4H-polytype SiC(000-1) otherwise covered by H, reaction PH2* → PH* + H* (decomposition of an adsorbed fragment; the group's H moves to a surface C atom that is two bonds from its site) at two neighbouring top atoms (C-PH2 and bare C), 0.98 nm² surface cell
functional: r²SCAN+rVV10
interatomic distance of the newly created H-C bond in the reaction product: 1.10 Å

methylated amorphous SiO2 (a model of SiOCH), with 2.8 Si-CH3 and 1.4 OH per nm², reaction O-H* + Mo(C6H6)2 → O-Mo(C6H6)(C6H6·H)*, 1.45 nm² cell
functional: r²SCAN+rVV10
remark: one patch of a glass that a learned potential made; the slab may have a lower form
interatomic distance across the newly formed H–C bond in the relaxed product: 1.09 Å
interatomic distance across the newly formed Mo–O bond in the relaxed product: 2.09 Å

amorphous Si3N4 film surface with NH2 and NH site densities of 4.3 and 4.3 nm⁻², respectively, reaction N-H* + BuCHCH2 → N-(BuCHCH2·H)* (BuCHCH2 = 1-hexene), 1.16 nm² supercell
functional: r²SCAN+rVV10
remark: its edge-sharing tetrahedra may be unusually reactive; one patch of a glass that a learned potential made; the slab has a lower form
interatomic distance across the newly formed H–C bond in the relaxed product: 1.09 Å
interatomic distance across the newly formed C–N bond in the relaxed product: 1.47 Å